| Crystal | Space group | Case | Functional | Remark | Result | experiment |
|---|---|---|---|---|---|---|
| RuGe | Pm-3m | neutral B interstitial, 32-atom cell | BLYP | - | calculated energy of the lowest unoccupied state relative to the highest occupied state 0.000 eV | - |
| alpha′-Ag3In | Pm-3m | (111) surface, 9.8 Å film | PBE+D3(BJ) | - | density of electronic states g(E) within roughly 0.2 eV on either side of the Fermi level 0.419 states/eV per atom | - |
| ordered PbS0.5Se0.5 | No. 8 | - | DFT-r2SCAN | - | V/N 29.2 Å³/atom | - |
| Mn2Na6C2AsPO14 | No. 6 | - | DFT-PBE | - | CBM effective mass 0.57 m_0 | - |
| GaAl3N4 | Cm | - | DFT-PBEsol | - | shortest interatomic distance 1.885 Å | - |
| wurtzite magnesium telluride (10-10) surface | No. 186 | thickness t = 16.0 Å | WC | - | E_vac − E_CBM 3.54 eV | - |
| body-centered cubic niobium | - | substitutional Zr (ZrNb), 1/32 substitution | PET-OMAD-S (machine-learned potential) | - | substitutional energy 0.29 eV | - |
| AlInCTe | No. 160 | - | PBE+D4 | - | calculated band-gap energy 0.00 eV | - |
| CuLiBr2 (1 0 0) surface | No. 31 | thickness t = 6.0 Å | DFT-PBE | doubtful: it includes the strain energy of another functional's geometry | surface energy 0.06 J m-2 | - |
| silica (SiO2) | No. 5 | Si-site Ag (AgSi) (site 2 of 4), 12.5% Ag substitution | DFT-PBE | - | ⟨d⟩ from the doped site to its 4 NNs 1.981 Å; relative change in mean atomic volume -1.910 % | - |
| zincblende zinc oxide | - | - | DFT-PBEsol | - | E_f -1.48 eV atom⁻¹ | ZnO (hexagonal, P63mc): formation enthalpy = -350.5 kJ/mol (298 K) |
| ordered Ba0.5Sr0.5ZrO3 | No. 123 | - | MACE-MPA-0+D3(BJ) (machine-learned potential) | - | V/N 14.9 Å³/atom | - |
| Sn2CuNi3 (11-20) surface | No. 187 | thickness t = 8.6 Å | SevenNet-0 (machine-learned potential) | - | surface energy 0.48 J m-2 | - |
| palladium (Pd) | - | film, in (10-10) orientation,, roughly 9 Å in thickness, outermost Pd sites occupied by Rh | DFT (LDA) | doubtful | density of electronic states g(E) within roughly 0.2 eV on either side of the Fermi level 1.997 states/eV per atom | - |
| nickeline (nickel arsenide) | No. 194 | (11-20) facet, thickness t = 7.3 Å | DFT-PBE | - | density of electronic states g(E) within roughly 0.4 eV on either side of the Fermi level 0.635 states/eV per atom | - |
| Ga2TeSe | P-3m1 | sheet, 1 layer | DFT (LDA) | doubtful | ionization potential (IP) 5.54 eV | - |
| InAlO3 | R3c | - | DFT-PBE | - | E_f -2.19 eV atom⁻¹ | - |
| SnPb2Se3 (11-20) surface | No. 164 | thickness t = 6.4 Å | DFT-r2SCAN | - | WF 4.05 eV | - |
| Ni3Sn-type InTi3 (0001) surface | - | thickness t = 9.5 Å | PBE+SOC | - | density of electronic states g(E) within roughly 0.2 eV on either side of the Fermi level 1.673 states/eV per atom | - |
| ZrSiC2 | P63mc | (11-20) surface, 4.9 Å film | DFT-PBEsol | doubtful: the cells may differ in a second way, such as a distortion that only some of them made, so their differences needn't come from the stated change | ⟨d_NN⟩ 1.912 Å; shortest interatomic distance 1.786 Å | - |
| SnSSe | No. 156 | isolated sheet, 4 ML | PBE+D3(BJ) | doubtful | ionization potential (IP) 6.22 eV | - |
| Mg6SiGe2 | No. 71 | - | DFT-PBE | - | calculated band-gap energy 0.29 eV | - |
| PtSSe | - | sheet | DFT-PBEsol | doubtful | E_vac − E_CBM 4.81 eV | - |
| rocksalt zirconium nitride (0 0 1) surface | - | thickness t = 9.1 Å | DFT (LDA) | - | density of electronic states g(E) within roughly 0.2 eV on either side of the Fermi level 0.437 states/eV per atom | - |
| NiCoHfSi2 (1 0 0) surface | No. 119 | thickness t = 3.7 Å | DFT-PBEsol | - | WF 4.43 eV | - |
| TaVC2 | No. 123 | - | DFT-PBE | - | V/N 10.3 Å³/atom | - |
| Sr5SbP2O12 | P2/m | - | TPSS | - | density of electronic states g(E) within roughly 0.4 eV on either side of the Fermi level 0.105 states/eV per atom | - |
| CdTeMoO6 | No. 113 | isolated sheet, number of layers: 1 | HSE06@PBE | - | ionization potential (IP) 8.95 eV | - |
| PtHfS2Se2 | No. 6 | isolated sheet, 2 ML | r2SCAN+D3(BJ) | - | ⟨d_NN⟩ 2.471 Å; distance between the outermost atomic planes 9.197 Å; average spacing between adjacent layers 6.003 Å | - |
| B3 calcium sulfide | - | S-site P (PS), 1/16 substitution | WC | - | net spin magnetisation per cell 1 Bohr magnetons; maximum site-projected spin moment 0.261 Bohr magnetons | - |
| Mn3CrTe4 (10-10) surface | No. 164 | thickness t = 3.6 Å | DFT-PBEsol | not the ground state; doubtful | surface energy 0.60 J m-2 | - |
| ordered K0.5Rb0.5Au (1 1 0) surface | No. 225 | thickness t = 8.7 Å | PBE+D3 | - | surface energy 0.45 J m-2 | - |